Computed values

- a free-standing (001) film of 6 cation layers cut from antipolar orthorhombic (Pbca) HfO2, indexed on a 10.0 × 5.2 × 5.0 Å cell, bare, doped with 2 Y for Hf and 1 O vacancy per 52 Å² cell, dopants in the middle layers: r2SCAN+rVV10 (remark: not checked against measurements; includes a rearrangement of a face) dopant formation energy with bixbyite Y2O3 as source and monoclinic HfO2 as sink 0.399 eV per Y, absolute change in vacuum-level offset upon doping 1.18 eV
- free-standing rutile (P42/mnm) TiO2(110) slab with 6 cation layers, unpassivated slab, 2×1 in-plane supercell, 2 Y in place of Ti and 1 missing O per 38 Å², dopants in the second cation plane: r2SCAN+rVV10 (remark: not checked against measurements) solution energy (taking up bixbyite Y2O3 and giving off rutile TiO2) 0.665 eV per Y, ΔE_vac(doped) − ΔE_vac(undoped) with ΔE_vac taken as dopant-side face minus far face 0.24 eV